Computed values

| Crystal | Symmetry | System | measured | Method | Remark | Result |
|---|---|---|---|---|---|---|
| intermetallic TiCu | R3̄m, No. 166 | - | - | DFT-LDA | doubtful: it includes the strain energy of another functional's geometry | energy difference ΔE with respect to the P6̄m2 phase 8.92 meV per atom |
| monoclinic Ga₂S₃ | Cc, No. 9 | +6.75% shear deformation between [100] and [010] | - | DFT (PBE) | - | average distance from each atom to its closest neighbor 2.287 Å; shortest bond length from S to its first coordination sphere 2.238 Å; distance from sulfur to the furthest atom in its first coordination sphere 2.386 Å |
| S | P3₂21, No. 154 | - | S (Fddd): band gap = 2.5 eV | HSE06@PBE | - | computed electronic band gap 3.55 eV |
| lead zirconium titanium oxide Pb₂ZrTiO₆ | I4mm, No. 107 | - | - | DFT (PBE) | doubtful: it includes the strain energy of another functional's geometry | formation energy from the elements -2.37 eV/atom |
| zinc oxide ZnO | F4̄3m, No. 216 | - | band gap = 3.27 eV (zinc blende) | HSE06@PBE | - | computed electronic band gap 2.35 eV |
| K₃ScF₂Cl₄ | I4/mmm, No. 139 | - | - | r2SCAN meta-GGA | - | crystallographic density D_x 1.564 g/cm^3; average distance from each atom to its closest neighbor 2.454 Å; cell parameter a 9.008 Å; c 8.949 Å; average first-shell bond length around the K site 2.882 Å |
| tin molybdenum selenide SnMoSe₄ | P3m1, No. 156 | at p = 4 GPa | - | rev-vdW-DF2 | - | cell parameter a 3.565 Å; c 11.70 Å; crystallographic density D_x 6.843 g/cm^3; average distance from each atom to its closest neighbor 2.619 Å; average distance from the Se site to its 3 nearest neighbors 2.620 Å |
| magnesium zinc oxide Mg₃ZnO₄ | Pm3̄m, No. 221 | +0.5% strain applied along the [110] axis | - | DFT (PBE) | - | total (electronic + ionic) dielectric constant 14.0 |
| W₁₀GeSi₅ | Fmm2, No. 42 | - | - | PET-MAD-S 1.6 (machine-learned potential) | - | cell volume per atom 14.4 Å³ per atom |
| indium aluminum oxide InAlO₃ | R32, No. 155 | same cell size and shape as InGaO₃ | - | DFT (PBE) | - | total (electronic + ionic) dielectric constant 17.0 |
| tungsten molybdenum oxide W₂MoO₉ | Cmmm, No. 65 | +1% (010) biaxial strain | - | PET-OMat-S (machine-learned potential) | - | cell volume per atom 15.8 Å³ per atom |
| BaSrZrNbO6 | P4mm | +2.4% biaxial strain in the (100) plane | - | PET-OMAD-S (machine-learned potential) | - | energy difference ΔE with respect to the unstrained lattice 16.98 meV per atom; average in-plane stress (σ_xx + σ_yy)/2 (tensile > 0) 7.746 GPa |